Computed values

formula, space group, method, result, experiment
Ba3Fe3NbSi2O14, P321, Boltzmann equation in r²SCAN+U, off-diagonal share of the phonon thermal conductivity at room temperature in an r2SCAN+U BTE calculation 22.93 %; mean phonon Γ/ω at room temperature (r2SCAN+U BTE) 3.18 %, -
Li5Ti2V3O10, P-1, Boltzmann equation in r²SCAN+U, off-diagonal share of the phonon thermal conductivity at room temperature in an r2SCAN+U BTE calculation 10.93 %; mean fractional phonon linewidth ⟨Γ/ω⟩ at room temperature from r²SCAN+U 2.7 %, -
Lu3CuO6, P-1, Boltzmann equation in r²SCAN+U, "off-diagonal share of the phonon thermal conductivity at room temperature in an r2SCAN+U BTE calculation 4.21 %; mean phonon Γ/ω at room temperature (r2SCAN+U BTE) 2.70 %; r2SCAN+U BTE lattice thermal conductivity κ_lat at room temperature, averaged over x, y and z 7.66 W/m·K", -
NiMnF6, R-3, Boltzmann equation in r²SCAN+U, off-diagonal share of the phonon thermal conductivity at room temperature in an r2SCAN+U BTE calculation 2.97 %; mean phonon Γ/ω at room temperature (r2SCAN+U BTE) 1.86 %, -
Li2Co3O6, Cc, Boltzmann equation in r²SCAN+U+rVV10, off-diagonal share of the phonon thermal conductivity at room temperature in an r2SCAN+U BTE calculation 7.62 %; mean phonon Γ/ω at room temperature (r2SCAN+U BTE) 2.02 %, -
chromium triiodide, P63/mcm, Boltzmann equation in r²SCAN+U+rVV10, off-diagonal share of the phonon thermal conductivity at room temperature in an r2SCAN+U BTE calculation 0.89 %; mean phonon Γ/ω at room temperature (r2SCAN+U BTE) 1.32 %, -
gamma-Fe2WO6, -, Boltzmann equation in r²SCAN+U, off-diagonal share of the phonon thermal conductivity at room temperature in an r2SCAN+U BTE calculation 13.48 %; mean phonon Γ/ω at room temperature (r2SCAN+U BTE) 2.60 %, -
BaGd2NiO5, Immm, Boltzmann equation in r²SCAN+U, off-diagonal share of the phonon thermal conductivity at room temperature in an r2SCAN+U BTE calculation 14.00 %; mean phonon Γ/ω at room temperature (r2SCAN+U BTE) 5.30 %, -
Li2BaMnV2O8, P-3, Boltzmann equation in r²SCAN+U, off-diagonal share of the phonon thermal conductivity at room temperature in an r2SCAN+U BTE calculation 10.62 %; mean phonon Γ/ω at room temperature (r2SCAN+U BTE) 2.27 %, -
Mn3O2F4, P42/mnm, Boltzmann equation in r²SCAN+U, off-diagonal share of the phonon thermal conductivity at room temperature in an r2SCAN+U BTE calculation 6.85 %; mean fractional phonon linewidth ⟨Γ/ω⟩ at room temperature from r²SCAN+U 1.9 %, -
majindeite (Mg2Mo3O8), -, Boltzmann equation in r²SCAN+U, "off-diagonal share of the phonon thermal conductivity at room temperature in an r2SCAN+U BTE calculation 2.00 %; κ_L,max/κ_L,min at room temperature from the r²SCAN+U phonon BTE 1.87; smallest principal value of the lattice thermal conductivity tensor at room temperature from the Boltzmann transport equation with r²SCAN+U 12.07 W/m·K; mean phonon Γ/ω at room temperature (r2SCAN+U BTE) 0.80 %; r2SCAN+U BTE lattice thermal conductivity κ_lat at room temperature, averaged over x, y and z 19.11 W/m·K", -
Li5VSi2O8, C2, Boltzmann equation in r²SCAN+U, off-diagonal share of the phonon thermal conductivity at room temperature in an r2SCAN+U BTE calculation 9.13 %; mean phonon Γ/ω at room temperature (r2SCAN+U BTE) 2.59 %, -
Ra2CrNbO6, P63/mmc, Boltzmann equation in r²SCAN+U, off-diagonal share of the phonon thermal conductivity at room temperature in an r2SCAN+U BTE calculation 10.87 %; mean phonon Γ/ω at room temperature (r2SCAN+U BTE) 1.82 %, -
tetragonal spinel copper chromite, -, Boltzmann equation in r²SCAN+U, off-diagonal share of the phonon thermal conductivity at room temperature in an r2SCAN+U BTE calculation 7.09 %; mean phonon Γ/ω at room temperature (r2SCAN+U BTE) 2.55 %, -
K2CoV2O7, P-421m, Boltzmann equation in r²SCAN+U, off-diagonal share of the phonon thermal conductivity at room temperature in an r2SCAN+U BTE calculation 39.56 %; mean phonon Γ/ω at room temperature (r2SCAN+U BTE) 6.44 %, -
ScCrSbO6, Cc, Boltzmann equation in r²SCAN+U, off-diagonal share of the phonon thermal conductivity at room temperature in an r2SCAN+U BTE calculation 5.89 %; mean fractional phonon linewidth ⟨Γ/ω⟩ at room temperature from r²SCAN+U 1.7 %, -
schafarzikite-type NiSb2O4, -, Boltzmann equation in r²SCAN+U, off-diagonal share of the phonon thermal conductivity at room temperature in an r2SCAN+U BTE calculation 10.00 %; mean fractional phonon linewidth ⟨Γ/ω⟩ at room temperature from r²SCAN+U 2.0 %, -
Sr6LaMn(BO3)6, P-1, Boltzmann equation in r²SCAN+U, off-diagonal share of the phonon thermal conductivity at room temperature in an r2SCAN+U BTE calculation 31.66 %; mean phonon Γ/ω at room temperature (r2SCAN+U BTE) 3.80 %, -
SrBiMnFeO6, R3, Boltzmann equation in r²SCAN+U, off-diagonal share of the phonon thermal conductivity at room temperature in an r2SCAN+U BTE calculation 18.17 %; mean phonon Γ/ω at room temperature (r2SCAN+U BTE) 4.32 %, -
Cu2NiO2, C2/c, Boltzmann equation in r²SCAN+U, off-diagonal share of the phonon thermal conductivity at room temperature in an r2SCAN+U BTE calculation 4.00 %; mean phonon Γ/ω at room temperature (r2SCAN+U BTE) 1.70 %, -
hollandite titanium dioxide, I4/m, Boltzmann equation in r²SCAN+U, "off-diagonal share of the phonon thermal conductivity at room temperature in an r2SCAN+U BTE calculation 10.03 %; κ_L,max/κ_L,min at room temperature from the r²SCAN+U phonon BTE 2.01; smallest principal value of the lattice thermal conductivity tensor at room temperature from the Boltzmann transport equation with r²SCAN+U 4.53 W/m·K; mean phonon Γ/ω at room temperature (r2SCAN+U BTE) 4.58 %; r2SCAN+U direction-averaged lattice thermal conductivity κ_L at room temperature 6.06 W/m·K", "TiO2 (phase not stated): thermal conductivity = 3.4 W/(m K) (ceramic, commercial substrate)"
Cu2CoO4, Fd-3m, Boltzmann equation in r²SCAN+U, off-diagonal share of the phonon thermal conductivity at room temperature in an r2SCAN+U BTE calculation 2.00 %; mean phonon Γ/ω at room temperature (r2SCAN+U BTE) 0.70 %, -
Ba2CuScO4, P4/mmm, Boltzmann equation in r²SCAN+U, "off-diagonal share of the phonon thermal conductivity at room temperature in an r2SCAN+U BTE calculation 7.00 %; κ_L,max/κ_L,min at room temperature from the r²SCAN+U phonon BTE 1.28; smallest principal value of the lattice thermal conductivity tensor at room temperature from the Boltzmann transport equation with r²SCAN+U 3.40 W/m·K; mean phonon Γ/ω at room temperature (r2SCAN+U BTE) 3.90 %; r2SCAN+U BTE lattice thermal conductivity κ_lat at room temperature, averaged over x, y and z 4.03 W/m·K", -
GaV3O8, Cm, Boltzmann equation in r²SCAN+U, off-diagonal share of the phonon thermal conductivity at room temperature in an r2SCAN+U BTE calculation 19.84 %; mean phonon Γ/ω at room temperature (r2SCAN+U BTE) 4.13 %, -
Sr2CuSb2O8, C2/m, Boltzmann equation in r²SCAN+U, off-diagonal share of the phonon thermal conductivity at room temperature in an r2SCAN+U BTE calculation 4.00 %; mean phonon Γ/ω at room temperature (r2SCAN+U BTE) 1.70 %, -
GaCrTeO6, P42nm, Boltzmann equation in r²SCAN+U, off-diagonal share of the phonon thermal conductivity at room temperature in an r2SCAN+U BTE calculation 1.14 %; mean phonon Γ/ω at room temperature (r2SCAN+U BTE) 0.77 %, -
magnesium orthovanadate, Cmce, Boltzmann equation in r²SCAN+U+rVV10, "off-diagonal share of the phonon thermal conductivity at room temperature in an r2SCAN+U BTE calculation 5.60 %; smallest principal value of the lattice thermal conductivity tensor at room temperature from the Boltzmann transport equation with r²SCAN+U 9.27 W/m·K; κ_L,max/κ_L,min at room temperature from the r²SCAN+U phonon BTE 1.26; mean phonon Γ/ω at room temperature (r2SCAN+U BTE) 1.33 %; average κ_L at room temperature (r2SCAN+U+vdW) 10.46 W/m·K", -
La4Ni3O8, I4/mmm, Boltzmann equation in r²SCAN+U, off-diagonal share of the phonon thermal conductivity at room temperature in an r2SCAN+U BTE calculation 9.00 %; mean phonon Γ/ω at room temperature (r2SCAN+U BTE) 3.22 %, -
MgCoZr(PO4)3, R3c, Boltzmann equation in r²SCAN+U, off-diagonal share of the phonon thermal conductivity at room temperature in an r2SCAN+U BTE calculation 49.10 %; mean phonon Γ/ω at room temperature (r2SCAN+U BTE) 4.55 %, -
orthorhombic erbium manganite, -, Boltzmann equation in r²SCAN+U, off-diagonal share of the phonon thermal conductivity at room temperature in an r2SCAN+U BTE calculation 8.69 %; mean fractional phonon linewidth ⟨Γ/ω⟩ at room temperature from r²SCAN+U 2.0 %, -
MgGaTi(PO4)3, R3c, Boltzmann equation in r²SCAN+U, "off-diagonal share of the phonon thermal conductivity at room temperature in an r2SCAN+U BTE calculation 21.90 %; κ_L,max/κ_L,min at room temperature from the r²SCAN+U phonon BTE 1.06; smallest principal value of the lattice thermal conductivity tensor at room temperature from the Boltzmann transport equation with r²SCAN+U 3.23 W/m·K; mean phonon Γ/ω at room temperature (r2SCAN+U BTE) 2.51 %; r2SCAN+U direction-averaged lattice thermal conductivity κ_L at room temperature 3.35 W/m·K", -
Y3MoO6, R-3, Boltzmann equation in r²SCAN+U, off-diagonal share of the phonon thermal conductivity at room temperature in an r2SCAN+U BTE calculation 2.98 %; mean phonon Γ/ω at room temperature (r2SCAN+U BTE) 1.09 %, -